(0001) Zr₃AlC₂ MAX phase surface (space group P6₃/mmc) | RPA, on RPBE's structures | adsorption energy of CO in the RPA: -2.50 eV